[HSE06] (10-10)-oriented Mn5Rh surface (space group No. 189), thickness t = 15.1 Å: density of states within about 0.2 eV of the Fermi level = 0.731 states/eV per atom
[r2SCAN] Ru2Al3 (space group No. 139), Mn atom occupying an Al lattice site (next to 6 Al and 8 Ru), 1/15 substitution: lattice constant a = 3.076 Å, lattice constant c = 14.29 Å, mean distance from the doped site to its 14 nearest neighbours = 2.783 Å, change in volume per atom = 0.050 %
[PBEsol] CaRuGa2 (space group No. 166): bulk modulus = 76 GPa
[WC] CdIn7P4As3Sb (space group No. 1), distant pair (remark: doubtful: it includes the strain energy of another functional's geometry): interaction energy of the pair (negative for attraction) = 0.315 eV